First-principles data

| compound | symmetry | system | functional | average nearest-neighbor distance [Å] | average nearest-neighbor distance at the 12-coordinate Zr site [Å] |
|---|---|---|---|---|---|
| tetragonal ZrCoGa5 | P4/mmm, tetragonal | in the LuCoGa5 lattice | DFT (r2SCAN) | 2.576 | 2.918 |